bare Mo(110), surface Mo atom (bonded to 10 Mo, and to I of the adsorbate; level with the adsorbate-free surface's top heavy atom; one of 6 alike) beside intact adsorbed TiI4, coverage 0.89 per nm² by r2SCAN ΔSCF on r2SCAN+rVV10 geometries (remark: its lab check passed, but had no case like this; partly dissociated, with a bond stretched by over 18%; at best metastable, as a reacted form is lower) => Mo 3d5/2 BE (vs. E_F, one-point calibration to experiment) 227.66 eV, Mo 3d5/2 binding energy shift relative to the substrate peak -0.24 eV, initial-state part of BE(Mo 3d5/2) − BE(substrate Mo 3d5/2) -0.09 eV, Mo 3d5/2 core-level shift from the substrate line (final-state part only) -0.15 eV